First-principles data

monoclinic silicon dioxide (SiO2) [C2, #5]; PBEsol; unit-cell parameter a 7.631 Å; unit cell dimension b 12.01 Å; lattice parameter c 4.938 Å; crystal density 1.927 g/cc; nearest-neighbor distance averaged over all atoms 1.622 Å; angle between the a and c axes of the conventional cell 113.8 ° [measured: SiO2 (hexagonal): density = 2650 kg/m³, or 2.65 g/cm³ (298 K)]